Computed values

1. reactant complex of the gas-phase reaction RuCp2 + Si(OH)4 → Ru(OSi(OH)3)Cp + CpH, singlet; second reactant: a molecular model of a silanol, in a model with no Si-H; surface modeled: silica: ωB97M-V//ωB97X-D3(BJ) (remark: not checked against measurements) H − H(separated reactants) at 298 K -33.9 kJ mol⁻¹
2. gas-phase Ru(C6H6)···Si(OH)(NH2)3 prereaction complex leading to RuH(OSi(NH2)3)(C6H6), triplet; second reactant: a molecular model of a silanol on nitride; surface modeled: silicon nitride: PW6B95-D3(BJ)//ωB97X-D3(BJ) (ωB97X-V for some structures) (remark: not checked against measurements) H − H(separated reactants) at 298 K -111.1 kJ mol⁻¹
3. the reactant complex of the gas-phase ligand exchange Ta(CH3)3Cl2 + SiH2Cl2 → Ta(CH3)2Cl3 + SiH2ClCH3, singlet: PBE0-D3(BJ)//ωB97X-D3(BJ) (remark: not checked against measurements) H − H(separated reactants) at 298 K -11.8 kJ mol⁻¹
4. the reactant complex of the gas-phase reaction HfCpCl3 + Si(OH)(CH3)(OSiH3)2 → Hf(OSi(CH3)(OSiH3)2)Cl3 + CpH, singlet; second reactant: a molecular model of a silanol beside a methyl; surface modeled: a low-k organosilicate: ωB97M-V//ωB97X-D3(BJ) (remark: not checked against measurements) H − H(separated reactants) at 298 K -65.7 kJ mol⁻¹